First-principles data

Formula; Symmetry; System; Theory; Result
Cd2ZnSSe2(100) surface; No. 119; t_film = 10.5 Å; r2SCAN; calculated electronic band gap 1.8 eV
TaVO5; P21/m; (010) surface, 3.7 Å film; PET-OMat-S+D3(BJ) (machine-learned potential); surface formation energy 0.6 J/m2
HfTaC2; No. 123; -; BLYP; formation enthalpy -0.9 eV/atom
fct iron platinum(110) surface; -; t_film = 5.7 Å; PBE; "density of states within about 0.2 eV of the Fermi energy 0.999 states/eV per atom; electron spin polarization in an energy window around E_F -49.36 %; highest spin moment of any atom 3.120 μ_B"
PbGe3SSe3; No. 6; -; HSE06@PBE; calculated electronic band gap 1.1 eV
Si2CGe(11-20) surface; No. 160; t_film = 7.1 Å; PBE; "avg. NN distance r_NN 2.008 angstrom; height difference between the highest and lowest nuclei in the film 6.535 angstrom; shortest interatomic distance d_min 1.822 angstrom"
Ta3B4; No. 71; neutral Ta vacancy defect (7-fold site), periodic cell with 35 atoms; PBEsol; density of states within about 0.4 eV of the Fermi energy 0.205 states/eV per atom
LaYNb2O8; No. 5; neutral O vacancy defect (site 3 of 4), 24-site supercell, all Δμ = 0 relative to the elemental phases; r2SCAN; ΔE_f 6.3 eV